Computed values

Ba2CdB2O6 (100) surface (C2/m), 12.7 Å film; HSE06; calculated direct gap E_g,dir 4.089 eV